MgLa2Zn4In3 in C222, Ag substituting for In (4-fold site), 1 in 9 by MS0 (remark: doubtful: it includes the strain energy of another functional's geometry) → ΔE<sub>sub</sub> 0.7 eV
Ti<sub>2</sub>NbMo<sub>5</sub> in I4/mmm by HSE06 → density of states within about 0.4 eV of the Fermi energy 0.853 states/eV per atom
K2InBiBr6 in R3, Cd substituting for In, 1 in 4 by r²SCAN → unit-cell edge length a 8.010 angstrom, lattice constant c 20.56 angstrom, mean distance between the dopant and its 6 nearest neighbours 2.943 angstrom, volume change per atom -2.599 %
HfSeH2 in R-3m, sheet, 3 layers by r2SCAN+rVV10 → EA 4.8 eV
SrLa<sub>2</sub>InN in P4/mmm, neutral nitrogen vacancy (V<sub>N</sub>), 30-atom cell by optB88-vdW → density of states within about 0.4 eV of the Fermi energy 0.681 states/eV per atom
BaMg<sub>6</sub>Zn<sub>4</sub> in P-6m2, neutral zinc vacancy (V<sub>Zn</sub>) (9-fold site), 33-atom cell by r²SCAN → density of states within about 0.4 eV of the Fermi energy 0.407 states/eV per atom
Co<sub>9</sub>B<sub>2</sub>CSn<sub>3</sub> in P-3m1 by PBEsol → theoretical energy gap 0.0 eV
Na2ThF6 in P321, No. 150, (10-10) face, slab thickness = 15.6 Å by PBEsol → EA 1.3 eV
WSe6ICl6 in P-1, neutral Se vacancy (site 2 of 3), 28-atom cell by r²SCAN → density of states within about 0.4 eV of the Fermi energy 0.576 states/eV per atom
Hg2Ge2P3As in C2, N substituting for P (site 2 of 2), 1 in 12 by HSE06 → theoretical largest E<sub>g</sub> near the Fermi energy 0.537 eV, theoretical E<sub>gap</sub> (HOMO-LUMO) 0.537 eV
Fe<sub>2</sub>Co<sub>2</sub>Ni(100) in I4mm, 7.4 Å film by HSE06 (remark: doubtful: it includes the strain energy of another functional's geometry) → surface formation energy 2.2 J/m2
Y8ON5 in Cmmm by PBEsol (remark: doubtful: it relaxed to a cell whose proportions differ from the given one's by over 8%) → volume per atom 16 Å3/atom
K<sub>2</sub>H<sub>6</sub>SnO<sub>6</sub> in R-3, barium atom occupying a potassium lattice site (Ba<sub>K</sub>), 1 in 8 by HSE06 → theoretical largest E<sub>g</sub> near the Fermi energy 5.296 eV, theoretical E<sub>gap</sub> (HOMO-LUMO) 0.000 eV
Mn5Fe in Cmmm by PBEsol (remark: doubtful) → unit-cell edge length a 3.492 angstrom, lattice constant b 10.57 angstrom, lattice constant c 3.436 angstrom, theoretical density 8.653 g/cm3, average nearest-neighbor distance 2.435 angstrom, shortest interatomic contact 2.429 angstrom
MgCu<sub>2</sub>SiSe<sub>3</sub>Te in Cm by LDA → CBM effective mass 0.10 mₑ
Mn<sub>2</sub>AuC(11-20) in R-3m, 5.8 Å film by HSE03 → magnetic moment per atom 1.7 μB/atom
V4CrMn3 in P4/mmm, (110) surface, 4.0 Å film by PBEsol → WF 4.7 eV
Ti<sub>7</sub>Al in Fm-3m by r2SCAN+D3(BJ)-ATM → density of states within about 0.4 eV of the Fermi energy 1.358 states/eV per atom
Sr3Zn3Al in P-1, neutral Zn vacancy (next to 1 Al and 1 Zn), 28-atom cell, from the pure elements by r²SCAN → defect formation enthalpy ΔH<sub>f</sub> 0.8 eV
Mg<sub>3</sub>Ni<sub>4</sub>P<sub>4</sub> in C2/m, neutral boron in an interstitial position (B<sub>i</sub>), 33-atom cell by r²SCAN → density of states within about 0.4 eV of the Fermi energy 0.372 states/eV per atom
ScFeCo<sub>2</sub>Sb<sub>2</sub>(100) in Pmn2<sub>1</sub>, 8.3 Å film by LDA → magnetic moment per atom 0.5 μB/atom
Pt<sub>5</sub>Au in P4/mmm, nickel atom occupying a platinum lattice site (Ni<sub>Pt</sub>) (site 3 of 3), 1 in 20 by PBEsol → ΔE<sub>sub</sub> -0.2 eV
HfSc<sub>5</sub>Ru<sub>4</sub>Ni<sub>2</sub> in I4/mmm by r²SCAN → polycrystalline longitudinal elastic wave velocity v<sub>l</sub> 5.514 km/s, aggregate shear-wave velocity V<sub>S</sub> 2.979 km/s, Debye temperature from elastic wave velocities 391.6 K
Mg<sub>3</sub>Pb<sub>3</sub>P<sub>2</sub>TeO<sub>14</sub> in P321, fluorine atom occupying an oxygen lattice site (F<sub>O</sub>) (site 3 of 3), 1 in 28 by HSE06 (remark: doubtful: two programs disagree under PBEsol) → ΔE<sub>sub</sub> 1.5 eV
RuNi<sub>5</sub>(010) in Pmmn, 11.2 Å film by PBEsol+DMFT → highest long-lived on-site d-electron moment in the paramagnetic (PM) phase 0.429 μ_B, largest unscreened (instantaneous) d-shell local moment 1.595 μ_B, quasiparticle mass renormalization 1.932
L12 Pt<sub>3</sub>In(111) in Pm-3m, 11.5 Å film by PBEsol+SOC → theoretical energy gap 0.0 eV; vs experiment: bulk Pt3In (Cu3Au type, Pm-3m): band gap 0 eV (a metal, no gap)
Zr<sub>3</sub>Ir<sub>2</sub>RhAl<sub>3</sub> in P31m, neutral iridium vacancy (V<sub>Ir</sub>), 27-atom cell, from the pure elements by r2SCAN+SOC (remark: doubtful: it includes the strain energy of another functional's geometry) → defect formation enthalpy ΔH<sub>f</sub> 2.9 eV
MnAl11Au in Cm by TM → density of states within about 0.4 eV of the Fermi energy 0.439 states/eV per atom
Pt<sub>6</sub>Pd<sub>2</sub>Cu in P-6m2 by MN12-L → density of states within about 0.4 eV of the Fermi energy 1.144 states/eV per atom
Fe<sub>2</sub>Pt<sub>2</sub>Ni<sub>5</sub>(001) in C2/m, 12.5 Å film by PBEsol → surface formation energy 1.9 J/m2
MgMnBi2S4Cl2 in C2/m by PBEsol (remark: not the ground state) → theoretical energy gap 0.5 eV
TiPdZn2 in F-43m, (110) surface, 4.3 Å film by r2SCAN+SOC → WF 4.4 eV